First-principles data

Compound; System; Functional; Remark; Energy released on relaxing charge state +1 from the equilibrium geometry of charge state 0 to its own [eV]; HR factor, q = +1, starting at the q = 0 geometry
w-aluminium nitride; nearest-neighbor Zn_Al–H_i pair, spin-polarized, total moment 1 μB at charge state +1 and 0 μB at charge state 0; r²SCAN; "one charge would lose its carrier to a band; from an extrapolated curve; such values missed their lab check"; 0.34; 5.6